DFT results

crystal	space group	system	method	result
hexagonal Co	P63/mmc	suspended (0001)-oriented film, 1.19 nm in thickness,, 6 layers of atoms, upper face decorated with ordered fluorine adatoms at an areal density of 9.6 nm⁻²	r2SCAN on rescaled PBEsol geometries	max. site magnetic moment 2.05 μ_B; lowest site magnetic moment (largest moment taken as positive) 0.12 μ_B; net total of the atom-resolved magnetic moments (13-atom cell) 22.48 μ_B
ZrSi2	Cmcm	free-standing 0.59 nm diameter [100] nanowire, 6 atoms per repeat, as Zr2Si4	RPBE on rescaled r2SCAN geometries	max. site magnetic moment 0.10 μ_B; lowest site magnetic moment (largest moment taken as positive) 0.00 μ_B; net total of the atom-resolved magnetic moments (6-atom cell) 0.30 μ_B